Calculated properties

r2SCAN on HSE06 geometries run on disilicon dinitride oxide (Si2N2O) [#36], substitutional Co impurity at the Si site (Co(Si)), Q = -1, S = 2, ~C1 finished: net spin on all the Co atoms = 2.94 electrons, net spin on all the N atoms = 0.73 electrons, net spin on all the O atoms = 0.23 electrons, net spin on all the Si atoms = 0.10 electrons